DFT results

At the DFT-HSE06 level, the (010) face of IrAsTe [P2_1/c, no. 14] (film 12.3 angstroms in thickness) shows an IP of 5.1 eV.
At the DFT (LDA) level, the (010) face of SrCaO4 [C2/m, no. 12] (film 9.5 angstroms in thickness) shows an IP of 3.9 eV.
According to r2SCAN+SOC, W at the Sb position in enargite-type Cu3SbS4 (1/4 substitution) has an electronic density of states near the Fermi level (within about 0.4 eV) of 0.282 states/eV per atom.
At the DFT-r2SCAN level, the (001) face of BaAg2HfSe4 [I222, no. 23] (film 12.8 angstroms in thickness) shows a mean nearest-neighbour distance of 2.636 Å, a separation of the film's two opposite outermost atomic planes of 11.55 Å and a shortest nearest-neighbor distance of 2.502 Å.
According to DFT-r2SCAN, a neutral Sb vacancy (next to 2 B) in InB4Sb5 [Cm, no. 8] (cell size N_atoms = 30) has a maximum host-atom displacement of 0.667 Å.
At the sX-LDA level, the (11-20) face of PbCdSnS3 [P3m1, no. 156] (film 6.0 angstroms in thickness) shows a calculated band gap of 0.8 eV.
According to PET-OMat-S (machine-learned potential), the (010) face of Rh5Al [Cmmm, no. 65] (film 11.4 angstroms in thickness) has a specific surface energy of 2.2 J/m².
According to DFT-HSE06, the (11-20) surface of MgCdS2 [R3m] (6.1 Å film) has a mean nearest-neighbour distance of 2.425 Å, a separation of the film's two opposite outermost atomic planes of 4.435 Å and a shortest nearest-neighbor distance of 2.358 Å.
At the DFT-HSE06 level, Mg3V2O8 (magnesium orthovanadate) [R-3m, no. 166] shows a calculated band gap of 5.1 eV. As measured, Mg3V2O8 (Cmce) has an optical gap of 3.85 eV (fundamental absorption boundary, optical absorption).
At the r2SCAN+rVV10 level, a neutral Cr vacancy in V4Cr [R-3m, no. 166] (cell size N_atoms = 35) shows an electronic density of states near the Fermi level (within about 0.4 eV) of 1.237 states/eV per atom.
At the BEEF-vdW level, a neutral Ir vacancy in ZrIrRhIn [I-4m2] (32-atom cell) shows an electronic density of states near the Fermi level (within about 0.4 eV) of 0.381 states/eV per atom.
At the optB88-vdW level, a 2D sheet of Sn3GeS4Se4 [Pm, no. 6] (1-layer-thick film) shows an electron affinity of 5.7 eV.
According to r2SCAN+D3(BJ), the (110) face of Ca3Mg4Sc [P4/mmm, no. 123] (film 13.4 angstroms in thickness) has an electronic density of states near the Fermi level (within about 0.2 eV) of 0.896 states/eV per atom.
At the DFT-PBEsol level, Sb at the Ga position in MAX-phase Ta2GaC (1/8 substitution) shows an electronic density of states near the Fermi level (within about 0.4 eV) of 0.383 states/eV per atom.
At the DFT-r2SCAN level, Te substituting for Sb (site 2 of 3) in InGa3AsSb3 [Pm] (1 in 12) shows a substitutional energy of 0.0 eV.
According to rVV10, Ga at the Hg position in Hg2ZnS3 [C2, no. 5] (12.5% Ga doping) (remark: doubtful: the moment doesn't fit the electron count, so bands are partly filled on this k-mesh) has a calculated largest gap near EF of 0.672 eV and a calculated energy of the lowest unoccupied state relative to the highest occupied state of 0.000 eV.